Calculated properties

crystal; space group; method; remark; formation energy [eV per atom]
PdAuSn; I4mm, no. 107; r²SCAN; -; -0.26
Ti6GaC; R-3, no. 148; vdW-DF2; doubtful: it includes the strain energy of another functional's geometry; -0.27
MgFe4Rh5; P4/mmm, no. 123; r²SCAN; -; -0.32
Ti2Nb2In; C2/m, no. 12; r²SCAN; -; -0.08
TiRh3Au5; Imm2; MS-PBEl; doubtful: it includes the strain energy of another functional's geometry; -0.19
AlNbC2; R-3m; r²SCAN; -; -0.18
IrRh2; I41/amd; r²SCAN; -; -0.01
Zr3TiCo4Ge4; Cm; r²SCAN; -; -0.57